Computed values

Compound, Symmetry, System, Functional, Remark, Result
gas-phase dissociation Ge(NMe2)3⁺ → Ge(NMe2)2 + NMe2⁺, -, -, ωB97M-V//ωB97X-D3(BJ), "not checked against measurements; a ground state's spin is unsure; the ion is taken intact, though it has a lower isomer", dissociation energy D_0 4.22 eV
CH4 adsorbed on Rh(111) already carrying 6.0 CH3 adsorbates per square nanometre, -, surface cell area 1.01 nm², RPBE//rev-vdW-DF2, the same calculation in rev-vdW-DF2 missed its lab check on clean surfaces; the search may have missed a lower arrangement of the layer, adsorption energy E_ads (negative = bound) 0.21 eV; change in adsorption energy relative to the clean surface (positive = weaker binding) 0.10 eV
amorphous InGaZnO_x (In/Ga/Zn molar ratio 1/1/2), -, "O atom (bonded to 1 In, 1 Ga and 2 Zn; 3.46 Å from the defect) at an O vacancy holding one H (charge +1; as H on metal; the missing O was bonded to 3 In and 1 Zn; nearest metals Zn at 1.9 Å, In at 2.2 Å, In at 2.3 Å, In at 2.7 Å and Zn at 3.6 Å)", DFT-r2SCAN, "not checked against measurements; a learned potential made the glass; includes a lasting rearrangement of the glass; without the cell's charged background, about 0.2 eV higher per unit of positive charge; with the core hole its sign may differ", initial-state O 1s binding energy relative to the average for oxygen in the defect-free film 0.47 eV; defect-induced initial-state shift in the O 1s binding energy of the same atom -0.15 eV
α-Al2O3, R-3c, "interstitial O, charge 0", DFT-r2SCAN, such values missed their lab check, "defect-induced change in the 1s binding energy of one oxygen atom 0.0 Å from the center of the defect (initial-state model, relative to the perfect crystal) 1.66 eV; defect-induced change in the 1s binding energy of one oxygen atom 1.5 Å from the center of the defect (initial-state model, relative to the perfect crystal) 1.65 eV; defect-induced change in the 1s binding energy of one oxygen atom 2.2 Å from the center of the defect (initial-state model, relative to the perfect crystal) -0.04 eV; initial-state O 1s BE shift vs. pristine bulk (one atom at 2.4 Å from the defect center, lower-valued of 2 distinct environments there) -0.08 eV; O 1s BE(defective) − BE(pristine), initial state only, single atom, higher-valued of 2 kinds of site at 2.4 Å from the defect centre 0.04 eV; defect-induced change in the 1s binding energy of one oxygen atom 2.5 Å from the center of the defect (initial-state model, relative to the perfect crystal) -0.15 eV"